Relaxed structures from a DFT study of Zn substituting for Cu at the Σ5 (310)[001] symmetric tilt grain boundary in fcc Cu; one Zn atom per 0.20 nm² of boundary, pulled along its normal at 0 K with the lateral lattice held, 40-site bicrystal 3.6 Å across at its narrowest with boundaries 12 Å apart

They can include metastable forms, forms that only their symmetry keeps from distorting, and reference structures, such as a clean host or a free molecule. Many lattices were held, and may come from another functional. Learned potentials proposed many of the starting structures, and made any amorphous part.

A periodic cell (38 Cu and 2 Zn atoms), relaxed in RPBE with the lattice held, which leaves a tensile stress of 13.3 GPa along z:
40
Lattice="3.6801 0 0 0 5.8187 0 0 0 27.5393" pbc="T T T"
Cu 0.914 0.862 0.124
Cu 0.915 3.292 1.354
Cu 2.755 1.509 2.07
Cu 0.915 5.593 2.742
Cu 2.755 3.855 3.373
Cu 0.915 2.124 3.968
Cu 2.755 0.383 4.653
Cu 0.915 4.46 5.295
Cu 2.755 2.725 5.943
Cu 0.915 0.993 6.58
Cu 2.755 5.077 7.237
Cu 0.915 3.337 7.869
Cu 2.755 1.603 8.533
Cu 0.915 5.685 9.17
Cu 2.755 3.959 9.832
Cu 0.915 2.218 10.441
Cu 2.755 0.476 11.127
Cu 0.915 4.571 11.766
Cu 2.755 2.821 12.352
Zn 0.914 1.083 13.227
Cu 2.754 4.957 13.895
Cu 2.753 2.521 15.119
Cu 0.913 4.304 15.837
Cu 2.753 0.22 16.508
Cu 0.913 1.958 17.139
Cu 2.753 3.69 17.734
Cu 0.913 5.431 18.419
Cu 2.753 1.354 19.059
Cu 0.912 3.09 19.709
Cu 2.752 4.822 20.346
Cu 0.912 0.739 21.003
Cu 2.752 2.479 21.635
Cu 0.912 4.214 22.299
Cu 2.752 0.133 22.937
Cu 0.912 1.86 23.599
Cu 2.752 3.6 24.207
Cu 0.912 5.343 24.893
Cu 2.753 1.249 25.532
Cu 0.913 2.998 26.119
Zn 2.753 4.737 26.994

A periodic cell (38 Cu and 2 Zn atoms), relaxed in RPBE with the lattice held, which leaves a tensile stress of 13.6 GPa along z:
40
Lattice="3.6801 0 0 0 5.8187 0 0 0 27.7189" pbc="T T T"
Cu 0.916 0.873 0.129
Cu 0.916 3.294 1.369
Cu 2.756 1.513 2.095
Cu 0.915 5.596 2.773
Cu 2.755 3.857 3.402
Cu 0.916 2.126 3.998
Cu 2.755 0.385 4.686
Cu 0.916 4.461 5.33
Cu 2.756 2.725 5.981
Cu 0.916 0.993 6.62
Cu 2.756 5.077 7.278
Cu 0.916 3.336 7.913
Cu 2.756 1.602 8.579
Cu 0.915 5.682 9.217
Cu 2.756 3.955 9.885
Cu 0.917 2.216 10.495
Cu 2.756 0.474 11.174
Cu 0.916 4.566 11.824
Cu 2.757 2.818 12.417
Zn 0.915 1.069 13.275
Cu 2.755 4.944 13.988
Cu 2.756 2.527 15.232
Cu 0.916 4.306 15.955
Cu 2.755 0.223 16.633
Cu 0.915 1.963 17.262
Cu 2.755 3.693 17.859
Cu 0.915 5.435 18.547
Cu 2.756 1.358 19.19
Cu 0.915 3.093 19.841
Cu 2.755 4.825 20.479
Cu 0.915 0.742 21.139
Cu 2.756 2.482 21.773
Cu 0.915 4.217 22.439
Cu 2.755 0.135 23.078
Cu 0.915 1.862 23.744
Cu 2.755 3.601 24.354
Cu 0.915 5.344 25.035
Cu 2.756 1.251 25.682
Cu 0.916 2.999 26.278
Zn 2.755 4.746 27.135
